r2SCAN meta-GGA predicts that an O atom (neighbours Ga at 1.88 Å (which has 4 O), In at 2.10 Å (5 O), In at 2.11 Å (4 O); 2.62 Å from the defect) at an O vacancy (charge 0; the missing O was bonded to 4 In; nearest metals In at 1.7 Å, In at 1.9 Å, In at 2.4 Å, In at 2.7 Å and In at 3.5 Å) in a-In–Ga–Zn–O with cation ratio In:Ga:Zn = 4:1:1 (remark: such values missed their lab check; a learned potential made the glass) has a NQCC C_Q for ¹⁷O of 2.45 MHz and a quadrupole asymmetry parameter η of 0.27. r2SCAN meta-GGA predicts that the recoil ejection of Hf from the surface of rearranged form of bare monoclinic HfO2(001) (kick along the outward normal to the Hf atom, which has 5 Hf-O bonds to the surface and lies 0.92 Å below the highest atom, 1.06 nm² cell at 0 K) has a mean length of its Hf-O bonds to the surface (before the kick) of 2.05 Å, a QTAIM charge of the kicked Hf atom prior to the kick of 2.56 e and an average net atomic charge (Bader) per O atom bonded to it before the recoil is applied of -1.28 e. TASK gives O vacancy in the vicinity of the a-In<sub>3</sub>GaZn<sub>2</sub>O<sub>8</sub>/a-Al<sub>2</sub>O<sub>3</sub> interface (0.6 Å into the amorphous In3GaZn2O8 from interface 2, at a site bonded to 1 Al + 1 Ga + 1 In) (remark: one site in one model; the glass itself may hold the carrier; not converged with the cell's size; a lower structure may be missing; the same calculation in HSE06 missed its lab check) a (+2/0) charge transition level above the VBM of amorphous In<sub>3</sub>GaZn<sub>2</sub>O<sub>8</sub> of 1.78 eV. r2SCAN ΔSCF predicts that a Zn atom (with a share of the trapped electrons; neighbours O at 1.96 and 2.01 Å; nearest metal Zn at 2.45 Å; 1.54 Å from the defect) at an O vacancy holding one H (charge -1; as H on metal; the missing O was bonded to 1 Ga and 3 Zn; nearest metals Zn at 1.5 Å, Zn at 1.6 Å, Zn at 1.8 Å, Zn at 2.0 Å and Zn at 3.3 Å) in amorphous Ga-Zn-O with Ga:Zn = 1:2 (remark: not checked against measurements; a learned potential made the glass; metals trap two of the electrons, and in HSE06 such forms are almost never as stable as charge +1; without the cell's charged background, about 0.2 eV higher per unit of positive charge) has a Zn 2p core-level binding energy shift relative to the Zn average in the defect-free film of 0.53 eV. r2SCAN meta-GGA gives hydrogen interstitial defect in amorphous In-Ga-Zn oxide of metal composition In:Ga:Zn = 2:1:1 (171-atom sample no. 8) (remark: a learned potential made the glass; not checked against measurements; the RPA puts such levels lower in energy) an energy below the CB edge at which the formation energies of the most stable +1 site and the most stable -1 site cross (hydride only for charge -1) of -1.28 eV. DFT (PBEsol) gives the band of the torsion of OH bonded to Si (one mode per cell) at the reacting site after the step O-HfCl3* + N2H4 → O-HfCl2(NHNH2)* + HCl (earlier: HfCl4 binds at O-H and loses Cl as HCl) on α-cristobalite SiO2(101) with 4.9 single silanols per nm² (1.6 nm² cell) (remark: not checked against measurements; the product may have lower forms) an IR band intensity per simulation cell (electric field along the surface normal) of 3.4 km/mol. HISS predicts that the O-site F dopant in a-InGaZnO<sub>4</sub> (270 K/ps quench) (at an O site originally bonded to Ga at 1.88 Å, Ga at 1.91 Å, Zn at 2.09 Å, In at 2.28 Å) (remark: a learned potential made the glass; not checked against measurements; one site in one model; may include the glass's own relaxation; the ion has left its site, so it's more like an interstitial near a neutral vacancy; includes a lasting rearrangement of the glass) has a (1+/1-) thermodynamic transition level below the conduction band edge of -0.31 eV. HSE06 on r2SCAN+rVV10 geometries predicts that a free-standing (101) film of 6 cation layers cut from rutile (P42/mnm) TiO2 (at +2% biaxial strain, bare) (remark: not checked against measurements; the k-mesh can miss a band edge) has a VBM depth below the mean vacuum level of the two faces of 7.61 eV, a χ (mean of both faces) of 4.00 eV and a calculated band gap (counting any surface states) of 3.61 eV. rev-vdW-DF2 predicts that the conversion of Al(CH<sub>3</sub>CH(CH<sub>2</sub>)CH<sub>3</sub>)2 and TaBr<sub>5</sub> into Al(CH<sub>3</sub>CH(CH<sub>2</sub>)CH<sub>3</sub>)2Br and TaBr<sub>4</sub> (all adsorbed) on the aluminum-terminated (110) face of Al<sub>3</sub>Ta has a TS Ta···Br distance (bond cleavage) of 2.96 Å, an Al-Br separation at the saddle point for the nascent bond of 3.95 Å, a ν‡ (magnitude of the imaginary frequency, fixed slab) of 12 cm-1, a net atomic Bader charges summed over the adsorbate in the transition state of -2.54 e and a zero-point energy contribution to the forward activation barrier of 0.00 eV. r2SCAN + Boltzmann transport with a constant mean free path predicts that dhcp La (r2SCAN structure) (remark: this method missed its lab check; the structure isn't fully relaxed; the lattice has imaginary phonons at 295 K in one or more functionals) has an apparent carrier concentration from the magnitude of the mean Hall coefficient at 295 K of 2.04 ×10²² cm⁻³ and a μ<sub>H</sub>/λ at 295 K (mean free path λ in nm) of 2.45 cm²/(V s). LC-ωPBE-D3(BJ)/SMD//B3LYP-D4 with no outer waters gives the aqueous conversion of [Al(HSO3)(OH)(H2O)4]⁺ (octahedral, singlet, ligand bound by 1 O, protonated at O) to [Al(SO3)(H2O)4]⁺ (octahedral, singlet, ligand bound by 2 O) (balanced by liquid water; ligand, in any protonation state: sulfite) (remark: not checked against measurements) a standard Gibbs energy change at 25 °C of 2.5 kJ mol⁻¹. transition-state theory on optB88-vdW//r2SCAN+rVV10 gives the reaction N-H* + Hf(MeCp)2Me2 → N-Hf(MeCp)2Me* + CH4 (Hf(MeCp)2Me2 = dimethylbis(methylcyclopentadienyl)hafnium) at a full inhibitor layer of acetylacetone (enol) (bound by Hacac + NH2* → C5H7O2* + NH3; 3.4 per nm²) on amorphous Si<sub>3</sub>N<sub>4</sub>, surface groups: 4.3 NH<sub>2</sub>/nm² + 4.3 NH/nm² (1.16 nm² cell, gas at 10 Pa) (remark: not checked against measurements; from a constrained structure, not a true saddle; its edge-sharing tetrahedra may be unusually reactive; one patch of a glass that a learned potential made; the slab has a lower form; with estimated vibrations) a base-10 logarithm of the unimolecular rate constant from the adsorbed state in s⁻¹ at 250 °C of -70.5. ωB97M-V//ωB97X-D3(BJ) predicts that the metathesis reaction ScCl<sub>3</sub> + SiH(CH<sub>3</sub>)<sub>3</sub> → ScHCl<sub>2</sub> + SiCl(CH<sub>3</sub>)<sub>3</sub> in the gas phase (remark: not checked against measurements) has a molar reaction enthalpy Δ<sub>r</sub>H at T = 298 K of 98.5 kJ mol⁻¹, a Gibbs free energy change for the reaction at 100 °C and 1 bar of 94.3 kJ mol⁻¹, a Gibbs free energy change for the reaction at 200 °C and 1 bar of 92.6 kJ mol⁻¹, a Gibbs free energy change for the reaction at 300 °C and 1 bar of 90.7 kJ mol⁻¹ and a Gibbs free energy change for the reaction at 400 °C and 1 bar of 88.6 kJ mol⁻¹. r2SCAN meta-GGA predicts that N segregated at the Σ5 (210)[001] symmetric tilt grain boundary in bcc W (most stable site, one solute atom per 0.90 nm²) has a distance between the nitrogen solute and its closest tungsten neighbor of 2.02 Å, a N solute charge from Bader analysis of -1.58 e and a Voronoi polyhedral volume of the N solute atom of 11.2 Å³. RPBE//rev-vdW-DF2 predicts that SiBrI<sub>3</sub> adspecies on the Si termination of Mo<sub>3</sub>Si(110) (remark: the same calculation in rev-vdW-DF2 missed its lab check on binding energies) has a harmonic Gibbs free energy of adsorption at 10 Pa and 200 °C of 0.51 eV, a harmonic Gibbs free energy of adsorption at 10 Pa and 300 °C of 0.79 eV and a harmonic Gibbs free energy of adsorption at 10 Pa and 400 °C of 1.06 eV. transition-state theory on r2SCAN+rVV10 predicts that the reaction HfCp(OMe)3 → C8H13HfO3* + H* (by C-H scission; HfCp(OMe)3 = (cyclopentadienyl)trimethoxohafnium) at a full inhibitor layer of aniline (bound by aniline → C6H6N* + ½ H2; 1.9 per nm²) on bare ruthenium(0001) (1.57 nm² cell, gas at 10 Pa) (remark: not checked against measurements; with estimated vibrations) has an Arrhenius activation energy of the reaction from the adsorbed state at 250 °C of 0.48 eV, a base-10 logarithm of the Arrhenius A factor for reaction from the adsorbed precursor state in s⁻¹ at 250 °C of 13.1, a base-10 logarithm of the unimolecular rate constant from the adsorbed state in s⁻¹ at 250 °C of 8.5, a log k<sub>b</sub> (base 10, backward reaction, s⁻¹) at 250 °C of 5.4 and a log10 of the reactive sticking probability at 250 °C of -2.4. r2SCAN molecular dynamics predicts that one impact of a neutral 14.3 eV Xe atom on bare Pt(111) (incident at 45° from the normal, on a line that passes 1.40 Å from Pt at the top and 1.12 Å from Pt at the top, slab at 0 K, depths below the host's highest atom, negative above it) (remark: one trajectory, not a mean) has a kinetic energy of the substrate at t = 89.9 fs of 0.79 eV, a kinetic energy of the substrate at t = 93.6 fs of 1.27 eV, a kinetic energy of the substrate at t = 130.5 fs of 3.78 eV, a kinetic energy of the substrate at t = 171.8 fs of 3.41 eV, a kinetic energy of the substrate at t = 232.2 fs of 2.14 eV and a kinetic energy of the substrate at t = 272.6 fs of 2.15 eV. rev-vdW-DF2//r2SCAN+rVV10 predicts that the reaction InCH3(g) → InCH3* (adsorption of a growth species) on clean Si(001) 2×1 (2.36 nm² cell) (remark: not checked against measurements) has a ΔE<sub>ads</sub> (negative when energetically favorable) of -1.96 eV. transition-state theory on ωB97M-V//r2SCAN+rVV10 gives the reaction [C6H13S]* + MoO2Cl2 → Cl* + [C6H13S]MoO2Cl at a full inhibitor layer of hexanethiol (bound by HexSH + OH* → C6H13S* + H2O; 4.5 per nm²) on a-Al<sub>2</sub>O<sub>3</sub> with a surface OH coverage of 7.2 per nm² (1.11 nm² cell, gas at 10 Pa) (remark: not checked against measurements; from a constrained structure, not a true saddle; one patch of a glass that a learned potential made; the slab has a lower form; with estimated vibrations) an Arrhenius activation energy of the reaction from the adsorbed state at 400 °C of 0.46 eV, a base-10 logarithm of the unimolecular rate constant from the adsorbed state in s⁻¹ at 400 °C of 9.8, a log k<sub>b</sub> (base 10, backward reaction, s⁻¹) at 400 °C of 10.9 and a log10 of the reactive sticking probability at 400 °C of -4.6. a collision-limit estimate on PBE0-D3(BJ) predicts that the gas-phase reaction BiH2(NEt2) → BiH2 + NEt2 (remark: not checked against measurements) has a common logarithm of an upper bound on the high-pressure-limit rate constant in s⁻¹ at 200 °C of 2.2, a common logarithm of an upper bound on the high-pressure-limit rate constant in s⁻¹ at 300 °C of 5.0 and a common logarithm of an upper bound on the high-pressure-limit rate constant in s⁻¹ at 400 °C of 7.0. ωB97M-V//ωB97X-D3(BJ) gives the gas-phase unimolecular decomposition of the SiH<sub>2</sub>FI cation to SiHFI + H⁺ (remark: not checked against measurements) a D(0 K) of 7.66 eV. transition-state theory with Eckart tunneling on ωB97M-V//ωB97X-D3(BJ) predicts that the gas-phase reaction Si(CH3)3(N(CH3)2) + Si(O)(OSiH3)3 → Si(CH2)(CH3)2(N(CH3)2) + Si(OH)(OSiH3)3 (second reactant: a molecular model of a non-bridging oxygen, which is an Si-O radical; surface modeled: silica) (remark: not checked against measurements; overstated, as the saddle lies below the reactants) has a log₁₀ of the second-order rate constant (cm³ molecule⁻¹ s⁻¹) in the infinite-pressure limit at 100 °C of -14.9, a log₁₀ of the second-order rate constant (cm³ molecule⁻¹ s⁻¹) in the infinite-pressure limit at 200 °C of -15.6, a log₁₀ of the second-order rate constant (cm³ molecule⁻¹ s⁻¹) in the infinite-pressure limit at 300 °C of -15.9 and a log₁₀ of the second-order rate constant (cm³ molecule⁻¹ s⁻¹) in the infinite-pressure limit at 400 °C of -16.2. B2GP-PLYP-D3(BJ)//ωB97X-D3(BJ) predicts that the gas-phase dissociative ionization e⁻ + Zn(CH2Ph)Cl → Zn(CH2Ph) + Cl⁺ + 2 e⁻ (remark: not checked against measurements) has a thermochemical onset at 0 K of 17.38 eV. r2SCAN+rVV10 gives a 5-atom Ir cluster on Ir(111) (lowest flat-lying form) a minimum Ir-Ir interatomic distance in the cluster of 2.54 Å, a shortest distance to a surface Ir atom of 2.53 Å, a sum of the Bader charges of the cluster atoms of -0.17 e, a sum of the Hirshfeld spin moments of the cluster atoms of 3.3 Bohr magnetons and an adhesion energy relative to the free cluster frozen in its supported geometry (positive = bound) of 15.31 eV.